Calculations on the recoil ejection of H from the surface of β-Si3N4(0001) with 6.0 Cl and 6.0 NH per nm² (kick along the outward normal to the H atom, which has 1 H-N bond to the surface and lies 1.01 Å below the highest atom, 1.50 nm² cell at 0 K, one trajectory after a recoil of 5.4 eV) with r2SCAN molecular dynamics yield a vertical rise Δz of H at 43.84 fs of 3.58 Å.